r2SCAN+U shifted to the HSE06 gap run on TiNaF4 in Pbcn, No. 60 finished: refractive index at long wavelengths = 1.46, electronic permittivity = 2.14, refractive index at 589 nm = 1.47, birefringence at long wavelengths = 0.047, birefringence at 589 nm = 0.047, Abbe number = 55
DFT-HSE06 run on CuBaSF in P4/nmm, No. 129 finished: calculated band gap = 2.76 eV; vs experiment: band gap 3.2 eV (P4/nmm, 298 K, bulk, undoped)
r2SCAN+rVV10 run on PtRb2Sb2 in Cmcm, No. 63 finished: electron effective mass = 0.33 electron masses
DFT-r2SCAN run on Mo2Hg2TeO9 in P2_1/c, No. 14 finished: energy above hull = 3 meV/atom, cohesive energy = 4.37 eV/atom, density = 6.79 g/cm³, formation energy with spin-orbit coupling = -1.502 eV/atom